Calculated properties

When dissociative electron ionisation of an isolated CF₂I molecule giving neutral CF₂, I⁺ and 2 outgoing electrons is calculated with B2GP-PLYP-D3(BJ)//ωB97X-D3(BJ) (remark: not checked against measurements), the 0 K thermochemical threshold energy is 11.09 eV.
We ran PBEsol (partly with r²SCAN force constants) + T-matrix and Boltzmann transport on V_O in zinc indium gallium oxide (ZnInGaO₄) (R3m, rhombohedral) (ordered model, (1 Ga + 3 Zn)-coordinated O site, charge +2, no free-carrier scattering, 1e20 defects/cm³) (remark: the same calculation in r2SCAN missed its lab check on dopants that give free carriers; the defect's scattering is probably a little low; the real, disordered material conducts heat much less well; a lower structure may have been missed; this charge state may not be the stable one) and found that its κ_lat perpendicular to c at 300 K is 18.7 W m⁻¹ K⁻¹ and its κ_ph(300 K) along c is 14.3 W m⁻¹ K⁻¹.
We ran ωB97M-V//ωB97X-D3(BJ) on dissociative electron ionisation of an isolated SiHF₃ molecule giving neutral SiHF₂, F⁺ and 2 outgoing electrons (remark: not checked against measurements) and found that its 0 K thermochemical threshold energy is 24.43 eV.
We ran HSE06 on r²SCAN geometries on an O atom (bonded to 3 In at 2.04 to 2.10 Å) in amorphous In-Ga-Zn oxide (In:Ga:Zn = 2:1:1) (defect-free, quenched sample 4) (remark: such values missed their lab check; a learned potential made the glass) and found that its ¹⁷O NMR quadrupolar coupling parameter C_Q is 4.51 MHz.